First-principles data

Compound & Symmetry & Theory & Remark & Incompressibility [GPa] \\
\hline
Ni$_{2}$Al$_{2}$Ge & P$\bar{3}$m1, #164 & DFT (PBEsol) & - & 149 \\
Pd$_{6}$Cu$_{2}$AgZn$_{3}$ & P$\bar{1}$, #2 & PET-MAD-S 1.6 (machine-learned potential) & - & 137 \\
GaB$_{2}$P$_{3}$ & Imm2, #44 & DFT (PBEsol) & - & 133 \\
Na2LiAg3C6 & R32 & PET-OMat-S+D3(BJ) (machine-learned potential) & - & 30 \\
TiSi$_{2}$C$_{3}$ & P3m1, #156 & DFT (PBEsol) & - & 200 \\
Sr$_{2}$LaNbO$_{6}$ & C2/m, #12 & DFT (PBEsol) & - & 131 \\
Pd$_{2}$CuIn & I4/mmm, #139 & PET-OMat-S (machine-learned potential) & - & 135 \\
CdHgZn2S4 & Amm2 & Stillinger-Weber (force field) & - & 76 \\
CdZnHg$_{2}$STe$_{3}$ & Amm2, #38 & DFT (PBEsol) & - & 48 \\
CaIrB & P-6m2 & PET-OMat-S (machine-learned potential) & - & 98 \\
Ga$_{3}$AlP$_{2}$Sb$_{2}$ & Pmm2, #25 & hybrid DFT (HSE06) & - & 68 \\
BaMg3S4 & P63/mmc & DFT (PBEsol) & - & 66 \\
PdPt$_{5}$Fe$_{2}$ & I4/mmm, #139 & EAM (force field) & not the ground state & 270 \\
LaYTa$_{2}$O$_{8}$ & P2, #3 & DFT (PBEsol) & - & 149 \\
Cs$_{3}$Au$_{2}$I & P4/mmm, #123 & DFT (PBEsol) & - & 14 \\
Li$_{2}$InGaO$_{4}$ & I$\bar{4}$, #82 & MACE-MPA-0 (machine-learned potential) & - & 83 \\
V$_{2}$CSn MAX phase & - & SOGGA11 & - & 131 \\
SrMgAl2Ge2 & P-3m1 & PET-OMAD-S (machine-learned potential) & - & 48 \\
Ta$_{2}$S$_{5}$ & C2/m, #12 & MACE-MPA-0 (machine-learned potential) & - & 32 \\
CaLa$_{2}$Te$_{3}$ & P$\bar{3}$m1, #164 & DFT (PBEsol) & - & 52 \\
Al$_{5}$Ge$_{3}$ & P1, #1 & DFT (r2SCAN) & doubtful: it relaxed to a cell whose proportions differ from the given one's by over 8% & 58 \\
Pd6InSn & Fm-3m & PET-OMat-S (machine-learned potential) & - & 142 \\
LuAlBr$_{5}$Cl & P1, #1 & rVV10 & - & 18 \\
Ru$_{5}$Cu & P$\bar{6}$m2, #187 & MACE-MPA-0 (machine-learned potential) & - & 278 \\
Sc$_{2}$PdCu & P4/mmm, #123 & hybrid DFT (HSE06) & - & 101 \\
Li$_{2}$YScI$_{8}$ & C2/m, #12 & rVV10 & - & 17 \\
KBeSb & P$\bar{6}$m2, #187 & AM05 & - & 32 \\
Nb$_{5}$Ir & Cmmm, #65 & DFT (PBEsol) & - & 215 \\
RhAsSe & P2$_{1}$3, #198 & PET-OMAD-S (machine-learned potential) & - & 135 \\
CoRh$_{2}$Ir & I$\bar{4}$m2, #119 & SevenNet-l3i5 (machine-learned potential) & - & 248 \\
NbNiGe & I4/mmm, #139 & DFT (PBEsol) & - & 204 \\
CGe$_{3}$ & P$\bar{4}$m2, #115 & PET-OMat-S (machine-learned potential) & - & 92 \\